Task: estimate the PBE+D3(BJ) result for the Sb(Mo) defect in TaMoS₂Se₂ [P6̄m2, no. 187] (1 in 4).
Answer: lattice parameter along the a axis 3.364 Å, c 12.19 Å, mean dopant-site bond length (CN = 6) 2.687 Å and relative change in volume per atom 3.538 %

Q: What does r2SCAN give for Ti₃VSi₂Ge₂ [Pmmm, no. 47]?
A: The lattice parameter along the a axis is 3.579 Å, the unit cell dimension b is 4.440 Å and the c is 7.459 Å.

Task: estimate the PBE result for the Al(Zn) defect in CdZn₃S₄ [P4̄3m, no. 215] (1 in 12).
Answer: lattice parameter along the a axis 5.587 Å, mean dopant-site bond length (CN = 4) 2.311 Å and relative change in volume per atom 1.587 %

Q: What does PBE give for the Mn(Co) defect in P2-sodium cobalt oxide (1 in 8)?
A: The lattice parameter along the a axis is 2.932 Å, the c is 10.51 Å, the mean dopant-site bond length (CN = 6) is 1.961 Å and the relative change in volume per atom is 0.842 %.

Task: estimate the r2SCAN result for the Ga(Si) defect (site 4 of 8) in WMoSi₄ [P2, no. 3] (1 in 24).
Answer: lattice parameter along the a axis 4.605 Å, unit cell dimension b 7.976 Å, c 6.570 Å, mean dopant-site bond length (CN = 10) 2.642 Å and relative change in volume per atom 0.517 %

Task: estimate the PBEsol result for the In(Sn) defect (next to 1 Ge and 3 Si) in Sn₂GeSi [R3m, no. 160] (1 in 14).
Answer: lattice parameter along the a axis 4.266 Å, c 20.99 Å, mean dopant-site bond length (CN = 4) 2.591 Å and relative change in volume per atom -0.706 %

Q: What does PBEsol give for La₅YO₉ [P3m1, no. 156]?
A: The lattice parameter along the a axis is 3.870 Å and the c is 18.00 Å.

Q: What does PBEsol give for a (0001) film of Sb (about 15 Å thick)?
A: The lattice parameter along the a axis is 4.324 Å, the mean nearest-neighbor separation is 2.924 Å and the vertical height h between the lowest and highest atoms is 12.65 Å.

Task: estimate the PBEsol result for CdIn2Se4 [Aem2].
Answer: lattice parameter along the a axis 8.276 Å, unit cell dimension b 8.255 Å and c 11.56 Å

Q: What does PBEsol give for the Co(Li) defect in ferroelectric LN (1 in 8)?
A: The lattice parameter along the a axis is 5.111 Å, the c is 13.90 Å, the mean dopant-site bond length (CN = 6) is 2.106 Å and the relative change in volume per atom is -0.365 %.

Q: What does rev-vdW-DF2 give for the Bi(Ta) defect (next to 6 Te) in TaSeTe [P6̄m2, no. 187] (1 in 8)?
A: The lattice parameter along the a axis is 3.556 Å, the c is 13.66 Å, the mean dopant-site bond length (CN = 6) is 3.069 Å and the relative change in volume per atom is 2.127 %.

Task: estimate the r2SCAN result for the Sn(Sb) defect (site 1 of 2) in a sheet of GST124 (1 in 8).
Answer: lattice parameter along the a axis 4.235 Å, vertical height h between the lowest and highest atoms 11.15 Å, mean dopant-site bond length (CN = 6) 3.104 Å and per-atom area change ΔA/A0 -0.413 %

Q: What does r2SCAN give for the Si(Al) defect in MoRu₂Al [Fm3̄m, no. 225] (1 in 8)?
A: The lattice parameter along the a axis is 6.079 Å, the mean dopant-site bond length (CN = 8) is 2.557 Å and the relative change in volume per atom is -0.227 %.

Experiment gives Bi4Se3 (R-3m) a = 4.27, c = 39.9 Å (single crystal).
Task: estimate the PBE+D3(BJ) result for laitakarite (Bi₄Se₃).
Answer: lattice parameter along the a axis 4.275 Å and c 39.34 Å

Task: estimate the PBE result for the Ag(In) defect (site 1 of 3) in Pt₂In₃Sn [R3m, no. 160] (16.7% Ag).
Answer: lattice parameter along the a axis 4.582 Å, c 22.28 Å, mean dopant-site bond length (CN = 4) 2.802 Å and relative change in volume per atom -1.740 %

Q: What does r2SCAN give for the Cr(Ni) defect in nickel ditelluride [Pa3̄, no. 205] (1 in 8)?
A: The lattice parameter along the a axis is 6.432 Å, the mean dopant-site bond length (CN = 6) is 2.736 Å and the relative change in volume per atom is 2.192 %.

Q: What does PBE give for Ti₄InAlC₂ [P6̄m2, no. 187]?
A: The lattice parameter along the a axis is 3.106 Å and the c is 13.97 Å.

Q: What does PBE give for Hf substituting for Zr in ZrO2 [Ccce] (under +1.5% of biaxial strain in the (110) plane, 1 in 8)?
A: The lattice parameter along the a axis is 5.084 Å, the unit cell dimension b is 5.200 Å, the c is 5.359 Å, the mean dopant-site bond length (CN = 4) is 2.070 Å and the relative change in volume per atom is -0.088 %.

Q: What does PBEsol give for the Se(Sb) defect in KHgSb [P6₃/mmc, no. 194] (25% Se)?
A: The lattice parameter along the a axis is 4.821 Å, the mean dopant-site bond length (CN = 3) is 2.783 Å and the relative change in volume per atom is -3.697 %.

Task: estimate the PBEsol result for the Au(Mg) defect in MgPb₂ [P6̄m2, no. 187] (12.5% Au).
Answer: lattice parameter along the a axis 3.455 Å, c 15.78 Å, mean dopant-site bond length (CN = 12) 3.355 Å and relative change in volume per atom -0.667 %

Task: estimate the r2SCAN result for the Al(Cd) defect in Mg₂Cd₂SeTe₃ [C2, no. 5] (1 in 8).
Answer: lattice parameter along the a axis 14.24 Å, unit cell dimension b 6.394 Å, c 6.395 Å, mean dopant-site bond length (CN = 4) 2.691 Å and relative change in volume per atom -0.102 %

In experiments on AuSn (P63/mmc), a = 4.323, c = 5.517 Å (δ).
Task: estimate the PBEsol result for delta-AuSn [P63/mmc].
Answer: lattice parameter along the a axis 4.333 Å and c 5.541 Å

Task: estimate the PBE result for the Ge(P) defect in gallium orthophosphate [I4̄, no. 82] (1 in 5).
Answer: lattice parameter along the a axis 5.047 Å, c 7.600 Å, mean dopant-site bond length (CN = 4) 1.763 Å and relative change in volume per atom 3.322 %

Task: estimate the LDA result for the In(Ge) defect in TiGeC₂ [P6₃mc, no. 186] (1 in 8).
Answer: lattice parameter along the a axis 3.256 Å, c 10.87 Å, mean dopant-site bond length (CN = 4) 2.165 Å and relative change in volume per atom 1.920 %

Task: estimate the PBEsol result for Ga₂Al₄PAs₅ [P3m1, no. 156].
Answer: lattice parameter along the a axis 3.989 Å and c 19.52 Å

Task: estimate the r2SCAN result for Cl substituting for Te in MgZnTe2 [P-4m2] (1 in 16).
Answer: lattice parameter along the a axis 4.447 Å, c 6.317 Å, mean dopant-site bond length (CN = 4) 2.827 Å and relative change in volume per atom 0.498 %

Q: What does PBEsol give for Be4NiSi [F-43m]?
A: The lattice parameter along the a axis is 5.932 Å.

Q: What does PBEsol give for MnZnAl₄Te₈ [P1, no. 1]?
A: The lattice parameter along the a axis is 5.890 Å, the unit cell dimension b is 7.348 Å and the c is 11.11 Å.

Experiment gives Cu2ZnSnS4 (I-42m) a = 5.427, c = 10.848 Å (kesterite, powder, X-ray diffraction).
Q: What does PBE give for Cu2ZnSnS4 [I-42m]?
A: The lattice parameter along the a axis is 5.463 Å and the c is 10.95 Å.

Q: What does PBEsol give for the C(N) defect (next to 6 In) in ScInN₂ [R3̄m, no. 166] (25% C)?
A: The lattice parameter along the a axis is 3.232 Å, the c is 32.23 Å, the mean dopant-site bond length (CN = 6) is 2.374 Å and the relative change in volume per atom is 2.281 %.

Task: estimate the PBEsol result for Ge3Sn [P-4m2].
Answer: lattice parameter along the a axis 4.168 Å and c 5.919 Å

Q: What does PBE+D3(BJ) give for the Cl(S) defect in In₄Se₃S [P3m1, no. 156] (1 in 4)?
A: The lattice parameter along the a axis is 4.025 Å, the c is 16.45 Å, the mean dopant-site bond length (CN = 3) is 2.748 Å and the relative change in volume per atom is 1.123 %.